First-principles data

TlY2CsSe4 (P-6m2)
functional: DFT-r2SCAN
total (electronic + ionic) dielectric constant: 14.4

AuYSSe (Cmm2)
functional: DFT-PBEsol
remark: doubtful: the gap is so narrow that the bands may be inverted
conduction-band effective mass: 0.18 m₀

RbCdIrBr5Cl (P1)
functional: DFT-PBEsol
volume: 33.1 Å3/atom

ordered CuInS0.5Te1.5 (C2)
functional: HISS+SOC
volume: 27.7 Å3/atom